Calculated properties

Within DFT-r2SCAN, Cu₄Rh₂Ti₅Al (I4mm) is found to have a magnetic moment of 0.30 μ_B/atom.